Task: estimate the DFT (PBEsol) result for AlInGa2Zn2O8 in Pm.
Answer: volume 11.0 Å³ per atom